Simulation summary

[r2SCAN, by a search for non-collinear orders] AlGaInMnO6 [P3m1]: total magnetic moment allowing for noncollinear order = 0.00 μB per formula unit
[r2SCAN+rVV10] Cu2PtP2 [P21/c]: ΔEf = -0.24 eV/atom
[r2SCAN+U] CeCsCl3 [Pnma]: rigidity modulus = 6 GPa, elastic modulus = 15 GPa
[r2SCAN+rVV10] SnZr2MgO6 [Ibca]: total magnetic moment per atom = 0.00 μB per atom
[r²SCAN] Zn2PtSc3 (21-32) [P-3m1]: WF = 3.60 eV
[r²SCAN] Sc3CuO5 [P21/m]: volume = 11.5 Å3/atom
[r2SCAN+U+rVV10] MnWO3(SeO4) [P21/c]: largest atomic magnetic moment = 4.18 μB, saturation magnetization = 0.00 T, energetic preference for ferromagnetism over the lowest-lying alternative ordering = -3 meV per magnetic atom
[HSE] Co2O5P [P4122]: calculated band gap = 1.84 eV
[r²SCAN] Sn2Nb2Zr3Si [Fmm2]: rigidity modulus = 70 GPa, elastic modulus = 180 GPa
[r²SCAN] chalcopyrite BeCN2: rigidity modulus = 308 GPa, elastic modulus = 706 GPa
[r²SCAN] NbCu2O3 [Pca21]: calculated band gap = 0.00 eV
[r2SCAN+rVV10] GaBiO2 [P21/c]: ρ = 8.62 g cm⁻³, decomposition energy (negative if stable) = 102 meV/atom, cohesive energy = 4.35 eV/atom, density of states at the Fermi energy = 0.11 per eV per atom
[r²SCAN] Sn2MnHf [Pbam]: total magnetic moment per atom = 0.00 μB per atom
[r²SCAN] CuO [P42/mmc]: ρ = 6.14 g cm⁻³, cohesive energy = 4.13 eV/atom; vs observed: CuO (C2/c): cohesive energy 744.8 kJ/mol, or 3.86 eV per atom (298.15 K, atomisation enthalpy at 298 K); CuO (tenorite, C2/c): density 6.4 g/cm³
[r²SCAN] InPtSi2 [P2/m]: ρ = 7.79 g cm⁻³, decomposition energy (negative if stable) = 94 meV/atom, cohesive energy = 4.66 eV/atom, density of states at the Fermi energy = 0.26 per eV per atom
[r²SCAN] K5Ba3Nb4Mo4O24 [C2] (remark: the magnetic order is undecided): total magnetic moment per atom = 0.00 μB per atom
[r²SCAN] KNa2P [Fm-3m], (111) surface: IP = 1.90 eV
[r2SCAN+rVV10] MgMo3Co4Ge4 [I-42m], (110) surface, no spin (remark: may be polar): γ_surf = 2.70 J m-2
[r2SCAN+rVV10] KNO (1 0 0) [Imm2] (remark: perhaps lowered by a distortion): γ_surf = 0.24 J m-2
[r2SCAN+rVV10] MgSb2S4 [Pnma]: ρ = 4.14 g cm⁻³, decomposition energy (negative if stable) = 4 meV/atom, cohesive energy = 3.53 eV/atom
[r²SCAN] NbTi2NiN5 [P-6m2]: ρ = 5.27 g cm⁻³, decomposition energy (negative if stable) = 309 meV/atom, cohesive energy = 5.83 eV/atom, density of states at the Fermi energy = 0.18 per eV per atom
[r²SCAN] Sc2NiGa [Fm-3m]: calculated band gap = 0.00 eV
[PBEsol+DMFT at 600 K with J = 0.45 eV and a fixed double counting] Ru2CrSi [Fm-3m], j: 0.45, double counting: fixed, bands: pbesol, kelvin: 600: magnetic-ion contribution to the states at the poorer edge of the DMFT gap (0 if there is no gap or a wide band sets it) = 0.00 %
[r2SCAN+DMFT at 600 K with a fixed double counting, paramagnetic] IrReTi2 [Fm-3m], double counting: fixed, bands: r2scan, kelvin: 600: DMFT bandgap Eg in the PM phase = 0.0 eV, DMFT quasiparticle mass enhancement m*/mb = 1.05, largest screened local moment along one axis from paramagnetic DMFT = 0.00 μB
[r²SCAN] HfAl2N3 [P42/mmc]: calculated band gap = 0.00 eV
[r2SCAN+U] ScCrF5 [C2/m]: total magnetic moment per atom = 0.00 μB per atom
[r²SCAN] Ru6Si [P21/m]: ρ = 11.32 g cm⁻³, decomposition energy (negative if stable) = 46 meV/atom, cohesive energy = 6.21 eV/atom, density of states at the Fermi energy = 0.69 per eV per atom
[r2SCAN+rVV10] TiCuS2 [R3m], spin polarization neglected: ΔEf = -1.13 eV/atom
[r²SCAN] LaSr [P2/c]: ρ = 4.05 g cm⁻³, cohesive energy = 2.72 eV/atom, density of states at the Fermi energy = 0.67 per eV per atom
[r2SCAN+U+rVV10] V5AgO13 [C2/m], spin polarization neglected: volume = 12.0 Å3/atom
[r²SCAN] Co2FeNb2Sb3 [R3m]: ΔEf = -0.10 eV/atom
[r²SCAN] Ga5CaSi3 [Pm]: ΔEf = -0.10 eV/atom